Computed values

Within DFT-PBEsol, tetragonal ordered Cd0.5Zn0.5Te in P-4m2 is found to have an a of 4.414 Å and a lattice constant c of 6.303 Å.

Within DFT-PBE, tetragonal CaPd2As2 (100) in I4/mmm (4.4 Å film) is found to have a mean nearest-neighbour (NN) spacing of 2.547 Å, a distance between the top and bottom atomic planes of the slab of 2.621 Å and a minimum interatomic distance of 2.468 Å.

Within DFT-PBE, hexagonal FePd (10-10) in P63/mmc (4.6 Å film) is found to have a net spin moment of 1.66 μB/atom.

An atomically thin sheet of SnBiSbTe4 was studied in LAK (remark: doubtful), where its VBM depth below vacuum equals 4.86 eV.

Within DFT-PBEsol, trigonal SnPb2SeTe2 (11-20) in P-3m1 (4.4 Å film) is found to have a VBM depth below vacuum of 4.57 eV.

Neutral Pt on the Al site (6-fold site) in trigonal Pt2Al3 in P-3m1 (under -0.8% of biaxial strain in the (0001) plane, 45-atom cell) was studied in DFT-r2SCAN, where its DOS near E_F (about ±0.4 eV) equals 0.215 states/eV per atom.

Within DFT-PBE, CsCl-type RhAl (110) (8.5 Å film) is found to have a mean nearest-neighbour (NN) spacing of 2.562 Å, a distance between the top and bottom atomic planes of the slab of 6.468 Å and a minimum interatomic distance of 2.523 Å.

A Cr atom occupying a Re lattice site in cubic MgTaReZn in F-43m (1 in 8) was studied in PET-OMat-S (machine-learned potential), where its ΔE_sub equals 1.01 eV.

A neutral Na vacancy (site 1 of 2) in Na2BiNbO6 in R3 (30-atom cell) was studied in DFT-PBEsol, where its average outward breathing displacement of the defect's nearest neighbours equals 0.090 Å and its largest atomic shift in the host crystal equals 0.141 Å.

Within DFT-r2SCAN, the (001) surface of rock-salt HfC in Fm-3m (4.6 Å film) is found to have a DOS near E_F (about ±0.2 eV) of 0.097 states/eV per atom.

Within DFT-PBE, monoclinic YSc2AlN4 in C2/m is found to have a bulk modulus of 185 GPa.

rhombohedral Cu3AgO2 in R-3m was studied in PBE+U (remark: doubtful: it relaxed to a cell whose proportions differ from the given one's by over 8%), where its average volume per atom equals 14.9 A^3/atom.

Within PBE0@PBE, the (100) surface of In2Al3As5 in Imm2 (8.3 Å film) is found to have a VBM depth below vacuum of 5.95 eV.

Within AM05, a neutral missing P atom in tetragonal NbP in I41md (under +1% of biaxial strain in the (001) plane, 36-atom cell, P-rich) (remark: doubtful: it includes the strain energy of another functional's geometry) is found to have a defect formation energy of 4.37 eV.

tetragonal ordered PbTe0.5S0.5 in P4/mmm was studied in DFT-r2SCAN, where its maximum zone-centre phonon frequency ω_max of the modelled cell equals 101.5 1/cm.

Within DFT-PBE, WMoN2 in Cm is found to have an E_form of -0.29 eV per atom.

The (11-20) surface of LaYO3 in P3m1 (3.8 Å film) was studied in DFT-PBE, where its VBM depth below vacuum equals 4.38 eV.

Within DFT (LDA), a C atom occupying a N lattice site (next to 2 Al, 1 In and 3 Sc) in monoclinic Sc3In2AlN6 in C2/m (16.7% C) is found to have a computed largest energy gap near the Fermi level of 1.069 eV and a computed HOMO-LUMO gap of 0.000 eV.

Within PBEsol+D3, Cd8SeS3Te4 in P3m1 is found to have a computed VBM–CBM gap of 0.00 eV.

Bi substituting for Ta in TaNb2C3 in Immm (under +2% of biaxial strain in the (001) plane ({110} on the underlying cubic axes), 1 in 5) was studied in PET-OMAD-S (machine-learned potential), where its ΔE_sub equals 7.15 eV.

Au3CuSn4 in C2/m was studied in DFT-PBE, where its E_form equals -0.15 eV per atom.

rhombohedral ordered NaTa0.5Nb0.5O3 (11-20) in R-3 (11.1 Å film) was studied in DFT-PBE, where its computed direct band gap equals 2.870 eV.

The (110) surface of Y2PtZn in P4/mmm (12.6 Å film) was studied in DFT-PBEsol (remark: doubtful: it includes the strain energy of another functional's geometry), where its E_surf equals 1.18 J m-2.

Within r2SCAN+D3(BJ)-ATM, triclinic ordered NbBr1.5Cl2.5 in P1 is found to have a NbCl4–NbBr4 mixing energy (C2/m endmembers as reference) of 13.02 meV per atom.